{"formula": "[Hf(C2O4)(OH)2(H2O)3](aq)", "case": "pentagonal bipyramidal, singlet, ligand bound by 2 carboxyl O; ligand, in any protonation state: oxalate", "xc": "B3LYP-D4/C-PCM with no outer waters", "shortest Hf–O bond distance to the ligand's carboxyl O [Å]": 2.186, "max r(Hf–O) for bound carboxyl O [Å]": 2.202, "length of the shortest Hf–OH bond [Å]": 1.991, "longest Hf–O(hydroxide) bond length [Å]": 2.032, "shortest hafnium–water bond length [Å]": 2.291, "maximum Hf–O distance to coordinated water [Å]": 2.329}
{"formula": "[Hf(C2O4)2(H2O)4](aq)", "case": "square antiprismatic, singlet, ligand bound by 4 carboxyl O; ligand, in any protonation state: oxalate", "xc": "B3LYP-D4/C-PCM with no outer waters", "shortest Hf–O bond distance to the ligand's carboxyl O [Å]": 2.140, "max r(Hf–O) for bound carboxyl O [Å]": 2.173, "shortest hafnium–water bond length [Å]": 2.279, "maximum Hf–O distance to coordinated water [Å]": 2.295}
{"formula": "[Hf(C2O4)(OH)4]2- (solvent: water)", "case": "distorted octahedral, singlet, ligand bound by 2 carboxyl O; ligand, in any protonation state: oxalate", "xc": "B3LYP-D4/C-PCM with no outer waters", "shortest Hf–O bond distance to the ligand's carboxyl O [Å]": 2.234, "max r(Hf–O) for bound carboxyl O [Å]": 2.267, "length of the shortest Hf–OH bond [Å]": 2.030, "longest Hf–O(hydroxide) bond length [Å]": 2.075}
{"formula": "[Hf(C2H3O2)(OH)5]2- (solvent: water)", "case": "distorted pentagonal bipyramidal, singlet, ligand bound by 2 carboxyl O; ligand, in any protonation state: acetate", "xc": "B3LYP-D4/C-PCM with no outer waters", "shortest Hf–O bond distance to the ligand's carboxyl O [Å]": 2.414, "max r(Hf–O) for bound carboxyl O [Å]": 2.425, "length of the shortest Hf–OH bond [Å]": 2.102, "longest Hf–O(hydroxide) bond length [Å]": 2.125}